DFT (PBE) predicts that rock-salt TiN (under biaxial strain of +3% in the (110) plane) has a density of states within about 0.2 eV of the Fermi level of 0.419 states/eV per atom, a mean Fermi velocity of 6.995 10⁵ m/s, an energy relative to the unstrained cell of 29.45 meV/atom and a mean in-plane stress, positive in tension of 15.53 GPa.
DFT (PBEsol) gives SrAl2PbO6 (P4/mmm) a density of states within about 0.2 eV of the Fermi level of 0.566 states/eV per atom.
vdW-DF2 predicts that Pb2Ru3La (P6/mmm) (pressurized to 1.5 GPa) has a density of states within about 0.2 eV of the Fermi level of 1.120 states/eV per atom, a spin polarisation near the Fermi level of -6.33 % and a largest spin moment on one atom of 0.087 μB.
DFT (LDA) gives MoNbTa2P4 (Pmm2) a density of states within about 0.2 eV of the Fermi level of 0.322 states/eV per atom.
DFT (PBEsol) gives rock-salt NbC (Fm-3m) a density of states within about 0.2 eV of the Fermi level of 0.359 states/eV per atom and a mean Fermi velocity of 8.240 10⁵ m/s.
DFT (r2SCAN) gives PtIrSi2 (P2_1/m) (under biaxial strain of +1% in the (010) plane) a density of states within about 0.2 eV of the Fermi level of 0.134 states/eV per atom.
revPBE predicts that PbTiS3 (Pm-3m) (at 6 GPa) has a density of states within about 0.2 eV of the Fermi level of 0.319 states/eV per atom.
RPBE predicts that a 2D form of ordered Hf0.5Zr0.5AsBr (remark: doubtful) has a density of states within about 0.2 eV of the Fermi level of 0.202 states/eV per atom.